Calculated properties

triclinic Mg3Zn3S2Se2Te2 (P1) | GGA-PBEsol | VRH shear modulus G 19.71 GPa | Young's modulus (Voigt–Reuss–Hill average) 52.62 GPa | maximum phonon frequency at Γ (simulation cell) 348.6 cm⁻¹ | energy of mixing ΔE_mix (reference states: Zn3SSeTe and Mg3SSeTe, both in space group Cm) 31.16 meV atom⁻¹ | Poisson's ratio (Voigt–Reuss–Hill average) 0.335 | polycrystalline longitudinal sound velocity 4.374 km s⁻¹
orthorhombic Ba4SeTe3 (Cmmm) | PET-MAD-S 1.6 (machine-learned potential) | VRH shear modulus G 19.60 GPa | Young's modulus (Voigt–Reuss–Hill average) 48.87 GPa | Poisson's ratio (Voigt–Reuss–Hill average) 0.247 | polycrystalline longitudinal sound velocity 3.406 km s⁻¹ | polycrystalline shear wave velocity 1.975 km s⁻¹ | Debye temperature Θ_D from the average sound velocity 188.1 K
trigonal BaSrAu2P2 (P-3m1) | GGA-PBEsol | VRH shear modulus G 38.64 GPa | Young's modulus (Voigt–Reuss–Hill average) 97.58 GPa | elastic tensor component C11 143.8 GPa | elastic tensor component C12 45.17 GPa | elastic tensor component C13 42.87 GPa | elastic tensor component C33 86.28 GPa
orthorhombic Ti2CuAl (Pmmm) | PET-OMAD-S (machine-learned potential) | VRH shear modulus G 39.53 GPa | Young's modulus (Voigt–Reuss–Hill average) 106.3 GPa | Poisson's ratio (Voigt–Reuss–Hill average) 0.344 | polycrystalline longitudinal sound velocity 5.625 km s⁻¹ | polycrystalline shear wave velocity 2.740 km s⁻¹ | Debye temperature Θ_D from the average sound velocity 374.2 K